Computed values

Crystal & Symmetry & Case & Method & Remark & Result & experiment \\
\hline
Mg$_{4}$NiRh intermetallic & Cmmm, orthorhombic & (010)-plane biaxial strain: -3% & DFT-PBEsol & - & lowest Γ-point phonon frequency excluding acoustic modes (imaginary reported as negative) 129.1 cm-1 & - \\
double perovskite Ba$_{2}$ScSbO$_{6}$ & - & (001)-plane biaxial strain: +2.25% & N12 & - & static dielectric constant κ 28.2 & unstrained Ba2ScSbO6 (tetragonal): static permittivity 24.3 (at 1 MHz) \\
SrIrO$_{6}$I & P312, trigonal & - & DD-RSH-CAM & - & theoretical lowest direct bandgap 4.279 eV & - \\
AgTl$_{3}$P$_{2}$Se$_{2}$ & P$\bar{4}$m2, tetragonal & - & DFT-PBEsol & - & average volume per atom 27.8 Å³ per atom & - \\
calcium yttrium aluminum oxide (CaY$_{2}$AlO) & P4/mmm, tetragonal & - & DFT-PBEsol & - & ρ$_{0λ}$ within the basal plane 19.80 10⁻¹⁶ Ω m²; ρ$_{0λ}$ along c 33.94 10⁻¹⁶ Ω m²; isotropic Poisson ratio (VRH) 0.209; longitudinal sound velocity v$_{l}$ (polycrystalline) 6.104 km/s; polycrystalline shear wave velocity 3.704 km/s; Debye temperature from elastic constants 443.9 K & - \\
AgSe & C2/m & - & optB88-vdW & doubtful: it relaxed to a cell whose proportions differ from the given one's by over 8% & density of states within about 0.4 eV of the Fermi energy 0.601 states/eV per atom; maximum zone-centre phonon frequency ω$_{max}$ of the modelled cell 154.2 cm-1 & - \\
Ir3Cu & P4/mmm & - & SevenNet-0 (machine-learned potential) & - & formation enthalpy 0.10 eV atom⁻¹ & - \\
K$_{2}$Na$_{2}$SiO$_{4}$ & C2/m, monoclinic & - & DFT-r2SCAN & - & average electron effective mass 0.42 m_e & - \\
SbAsBi$_{6}$ & R3m, rhombohedral & - & r2SCAN+D4 & - & average volume per atom 34.0 Å³ per atom & - \\
WNiCu$_{2}$ intermetallic & P4mm, tetragonal & - & r2SCAN-L & - & average volume per atom 12.6 Å³ per atom & - \\
cobalt platinum oxide (CoPt$_{3}$O$_{6}$) & Cmmm, orthorhombic & under 4 GPa & DFT-r2SCAN & not the ground state & maximum local spin moment 2.659 μB & - \\
strontium indium sulfide (SrIn$_{2}$S$_{4}$) & I422, tetragonal & - & DFT-PBEsol & without LO-TO splitting & highest-frequency Γ mode without LO–TO splitting 348 cm-1 & - \\
tin silicide (Sn$_{2}$Si$_{3}$) & R3m, rhombohedral & - & DFT-r2SCAN & - & theoretical density 4.148 g cm⁻³; average distance from each atom to its closest neighbor 2.514 angstrom; unit-cell edge length a 4.173 angstrom; lattice constant c 51.22 angstrom; average of the 4 shortest interatomic distances from the Sn site 2.582 angstrom & - \\
VCo$_{2}$Zn intermetallic & P4/mmm, tetragonal & shear strain of +3% between the [110] and [001] directions & DFT-r2SCAN & - & lowest Γ-point phonon frequency excluding acoustic modes (imaginary reported as negative) 180.2 cm-1 & - \\
ZrSnPtS6 & P3m1 & - & optPBE-vdW & - & K$_{0}$ 35 GPa & - \\
Hf$_{4}$N$_{4}$SO & Cmmm, orthorhombic & - & HSE06+BSE & - & index of refraction n at a wavelength of 589 nm accounting for electron-hole attraction 2.599 & - \\
In$_{4}$Sb$_{3}$P & Cm, monoclinic & - & DFT-HSE06 & - & formation enthalpy -0.21 eV atom⁻¹ & - \\
zinc scandium indium oxide (Zn$_{2}$Sc$_{3}$InO$_{8}$) & R$\bar{3}$m, rhombohedral & - & r2SCAN+D3(BJ)-ATM & - & formation enthalpy -2.85 eV atom⁻¹ & - \\
Zn2KBS3Cl2 & No. 155 & - & DFT (LDA) & - & average electron effective mass 1.42 m_e & - \\
Mg2AuGaS4 & I-42m & - & DFT (LDA) & - & formation enthalpy -0.99 eV atom⁻¹ & - \\
LaPt$_{4}$Al$_{3}$ intermetallic & R$\bar{3}$m, rhombohedral & - & SG4 & - & density of states within about 0.2 eV of the Fermi energy 0.291 states/eV per atom & - \\
Ba2Au2Sn & Immm & - & DFT-HSE06 & - & lowest Γ-point phonon frequency excluding acoustic modes (imaginary reported as negative) 52.41 cm-1 & - \\
InBiO2 & P63/mmc & - & SCAN & - & formation enthalpy -1.37 eV atom⁻¹ & - \\
WMo3C4 & Pmm2 & - & MACE-MPA-0 (machine-learned potential) & - & average volume per atom 10.3 Å³ per atom & - \\